delta-AuSn in P6_3/mmc; PBEsol; mean density of states in a window of roughly ±0.2 eV centred on E_F: 0.318 states/eV per atom; avg. Fermi velocity v_F: 11.39 10⁵ m/s
TaP in P-6m2; LDA; mean density of states in a window of roughly ±0.2 eV centred on E_F: 0.147 states/eV per atom
L12 ScGa3 in Pm-3m, (111) in-plane biaxial strain of -0.75%; PBEsol; mean density of states in a window of roughly ±0.2 eV centred on E_F: 0.429 states/eV per atom; Drude ħω_p (rms average over x, y and z): 6.899 eV; ħω_p,ab: 6.865 eV; c-axis Drude plasma frequency: 6.966 eV; mean ρ_0 × λ over crystal directions: 9.200 10⁻¹⁶ Ω m²; bulk resistivity × MFP, basal plane: 9.287 10⁻¹⁶ Ω m²
WTi3 in P4/mmm; PW91; mean density of states in a window of roughly ±0.2 eV centred on E_F: 1.816 states/eV per atom; avg. Fermi velocity v_F: 2.927 10⁵ m/s